Simulation summary

CsScTe2 (R-3m) by r2SCAN+rVV10 -> mean surface energy of the equilibrium shape 0.33 J/m², flatness of the equilibrium shape 1, elongation of the equilibrium shape 1.16, formation energy of a 5 nm particle -1.378 eV per atom
Y₂Ba₃O₆ (R-3c) by r2SCAN, quasi-harmonic to first order -> thermal expansion along c at 300 K by r2SCAN 9.1 10⁻⁶/K
GaSc₇N₇ (P3m1) by r2SCAN (remark: the magnetic order is undecided) -> largest atomic moment 0.08 μB, magnetisation 0.02 T, size of the spin polarisation at Fermi level 34 %
WSi₂P₄ (R3m), (11-20) face by r2SCAN -> ionization energy 5.25 eV